{"compound": "C8H6N2O2Se4", "space_group": "P-1, triclinic", "system": "constrained to the C8H6N2O2S4 lattice", "method": "rVV10", "me* [m_0]": 0.43}
{"compound": "C10H10F4N2Zn", "space_group": "P21/c, monoclinic", "method": "r2SCAN+D3(BJ)-ATM", "me* [m_0]": 2.62}
{"compound": "B5AlN4P2", "space_group": "R3, rhombohedral", "system": "(0001) biaxial strain, ε = +1%", "method": "LDA", "me* [m_0]": 0.82}
{"compound": "Kr", "space_group": "P63/mmc, hexagonal", "method": "MS2", "me* [m_0]": 0.54, "observed": "Kr (solid, Fm-3m): electron mass = 0.5 m_e (from Wannier series of methyl iodide impurity, impurity absorption spectra)"}
{"compound": "Ba2HfGeO6", "space_group": "P4/mmm", "method": "MS1", "remark": "doubtful", "me* [m_0]": 0.35}
{"compound": "C4Te6", "space_group": "P21/c", "method": "rVV10", "me* [m_0]": 0.64}
{"compound": "HfLaPO6", "space_group": "P312, trigonal", "system": "constrained to the LaHfSbO6 lattice", "method": "HSE06", "me* [m_0]": 0.55}
{"compound": "C4H8Cl2N8Zn", "space_group": "P21/c, monoclinic", "method": "PBEsol+D3", "remark": "doubtful", "me* [m_0]": 2.62}
{"compound": "SiH2Br2", "space_group": "C2/c, monoclinic", "method": "LDA", "remark": "doubtful", "me* [m_0]": 0.46}
{"compound": "Li2GaAlO4", "space_group": "Pmn21", "method": "rSCAN", "me* [m_0]": 0.43}
{"compound": "KAgC2N2", "space_group": "R-3m", "method": "TASK", "me* [m_0]": 1.01}
{"compound": "Bi2CaSr2", "space_group": "Cmc21, orthorhombic", "method": "PBEsol", "remark": "doubtful: the gap is so narrow that the bands may be inverted", "me* [m_0]": 0.26}